DFT results

r²SCAN+rVV10 predicts that RhBi2 [Pnnm] has an average imaginary part of the interband relative permittivity (800–2500 nm) of 25.

r2SCAN predicts that CaPdSn6 [Amm2] has a ħω_p of 5.06 eV, an RMS Fermi velocity of 7.80 ×10⁵ m/s, a ρ·λ of 16.0 ×10⁻¹⁶ Ω m², a minimum plasma energy ħω_p of 4.12 eV, a maximum Drude plasma frequency of 5.80 eV and a product of resistivity and electron mean free path along the most favourable axis of 12.7 ×10⁻¹⁶ Ω m².

r2SCAN gives Ir2Ge5 [C2/c] an Ir–Ge nearest-neighbor distance of 2.49 Å.

r2SCAN gives Y6Ni2Al [Immm] a ratio of absorption cross-section to particle volume for a small sphere suspended in water at wavelengths of 400 to 700 nm of 19 μm²/μm³ and a ratio of absorption cross-section to particle volume for a small sphere suspended in water at wavelengths of 700 to 1350 nm of 5.3 μm²/μm³.